Simulation summary

filled skutterudite Ru4CeP12(100) surface, terminated by 4 P, with 4 Ru beneath, from the bulk band edges / HSE06 / electron affinity 4.81 eV
rutile magnesium fluoride (space group P4$_2$/mnm, tetragonal), (100) facet, terminated by F over Mg, from the bulk band edges / r²SCAN / electron affinity 2.38 eV